{"compound": "Mg0.25Zn0.75O/Mg0.125Zn0.875O on Mg0.25Zn0.75O(0001)", "method": "HSE06 + SOC", "conduction band offset ΔE_c (positive if lower in Mg₀.₂₅Zn₀.₇₅O) [eV]": -0.192, "computed E_g(Mg₀.₂₅Zn₀.₇₅O) [eV]": 3.037, "computed E_g(Mg₀.₁₂₅Zn₀.₈₇₅O) [eV]": 2.743}